According to HSE, orthorhombic ScCa₂O₃(001) (Immm, orthorhombic) (14.8 Å slab) has an E_vac − E_F of 3.44 eV.

At the HSE level, a neutral S monovacancy (site 3 of 4) in monoclinic ordered Mg₀.₄Zn₀.₆S₀.₈Se₀.₂ (Cm, monoclinic) (30-atom host supercell, chemical potentials taken from the elemental phases) shows a defect formation energy of 4.05 eV.

At the GGA-PBEsol level, orthorhombic IrMo₃Ta₄ (Pmmm, orthorhombic) shows an E_form of -0.32 eV/atom.

According to r2SCAN+D3(BJ), Si substituting for N in orthorhombic WNa₅NO₄ (Cmc2₁, orthorhombic) (1 out of 4) has a net spin magnetic moment per cell of 1 Bohr magnetons and a maximum spin magnetic moment on a single atom of 0.281 Bohr magnetons.

According to HSE, monoclinic W₂Ti₂C₃(110) (C2/m, monoclinic) (8.7 Å slab) has an E_vac − E_F of 3.18 eV.

According to GGA-PBEsol, tetragonal Al₄Co₅Cr (P4/mmm, tetragonal) has a transverse wave speed c_T in a polycrystalline solid of 3.930 km s⁻¹ and a Θ_D (elastic) of 581.8 K.

According to HSE, SnZrO3 (R-3) has a computed E_gap of 2.92 eV.

According to r²SCAN, tetragonal MoNb₂Hf (P4/mmm, tetragonal) has a lattice parameter a of 3.247 Å, a c lattice constant of 6.953 Å, a ρ of 10.43 g/cm^3, a mean nearest-neighbor separation of 2.826 Å and a shortest nearest-neighbor distance of 2.769 Å.

According to GGA-PBEsol, orthorhombic Ni₂CoB(110) (Cmcm, orthorhombic) (7.8 Å slab) has a magnetic moment per atom of 0.38 Bohr magnetons per atom.

At the HSE level, NdCuGa3 (I4mm) shows a computed E_gap of 0.00 eV.

At the r²SCAN level, P substituting for C (next to 6 Ta) in trigonal Nb₃Ta₂C₂N₃ (P3m1, trigonal) (1 out of 8) shows a density of electronic states g(E) within roughly 0.4 eV on either side of the Fermi level of 0.426 states/eV per atom.

At the WC level, tetragonal SnInAu₂Ba(110) (P4/nmm, tetragonal) (9.8 Å slab) shows an E_vac − E_F of 3.40 eV.